Within r2SCAN, rhombohedral Co₂NiCu₃Sn₆ (R3̄) is found to have a volume of 17.6 Å³ per atom.
trigonal Ti₂CuAl₉ (P3̄m1) was studied in HSE06, where its energy of formation equals -0.28 eV per atom.